Calculated properties

BaTiO$_3$ in P4mm, tetragonal perovskite phase, stretched along [101] under uniaxial stress by DFT-r2SCAN (remark: in r2SCAN the structure is unstable, or nearly so, even before it's strained) => Ti-O bond length (most elongated bond of this type) under a tensile strain of 0% 1.993 Å, Ti-O bond length (most elongated bond of this type) under a tensile strain of 1% 2.221 Å, Ti-O bond length (most elongated bond of this type) under a tensile strain of 1.38% 2.239 Å, Ti-O bond length (most elongated bond of this type) under a tensile strain of 1.75% 2.255 Å, Ti-O bond length (most elongated bond of this type) under a tensile strain of 2.5% 2.278 Å, Ti-O bond length (most elongated bond of this type) under a tensile strain of 5% 2.357 Å